DFT results

r2SCAN+rVV10 run on hydrogenated amorphous silicon carbonitride (a-SiCN:H, 21 at.% H, Si₄₆N₃₂C₂₆H₂₈ cell), reaction Si-C + NH3 → Si-NH2 + H-C of one molecule with one Si-C bond, at one 1.96 Å bond picked for a low transition state, with the attacked Si bonded to 1 H and 3 C, and the leaving C to 4 Si at angles of 87°, 99° and 117° to the bond, at the transition state (remark: the glass is a bond-switching model; other bonds change too; the highest of 2 saddles) finished: distance between the attacked Si and the leaving C = 2.43 Å, distance between the attacked Si and the N of the molecule = 1.91 Å, separation of the migrating hydrogen from the molecule-derived nitrogen = 1.03 Å, leaving C–transferred H separation = 3.03 Å
r2SCAN+rVV10 run on hydrogenated amorphous silicon carbonitride (a-SiCN:H, 39 at.% H, Si₃₆N₂₂C₂₈H₅₄ cell), reaction Si-CH3 + CH3OH → Si-OCH3 + CH4 of one molecule with one Si-CH3 bond, at one 1.87 Å bond picked as typical, with the attacked Si bonded to 1 H and 3 C, and the leaving C to 3 H and 1 Si at angles of 105°, 113° and 114° to the bond, with the molecule beside it, before it reacts (remark: the glass is a bond-switching model) finished: distance between the attacked Si and the leaving C = 1.87 Å, distance between the attacked Si and the O of the molecule = 5.49 Å, separation of the migrating hydrogen from the molecule-derived oxygen = 0.98 Å, leaving C–transferred H separation = 5.02 Å